PBE0@PBE gives a 2D form of BiSbTe3 (+0.8% biaxial strain in its plane) a theoretical bandgap of 1.68 eV.
RPBE gives orthorhombic TaTi3Si4 (No. 47) (at 1.5 GPa) a N(E) within ~0.2 eV of EF of 0.591 states/eV per atom.
DFT (LDA) gives orthorhombic GeSi2 (No. 74) (at 3 GPa) a theoretical minimum direct band gap of 0.782 eV.
DFT (PBE) gives NiCuZn2 (Pmmm) (+1.2% biaxial strain in the (010) plane) a unit cell dimension a of 2.730 Å, a b-axis lattice constant of 3.360 Å, a c-axis length of 5.499 Å, a crystal density of 8.329 g/cm³, a mean nearest-neighbour distance of 2.553 Å and a shortest Cu nearest-neighbour distance of 2.588 Å.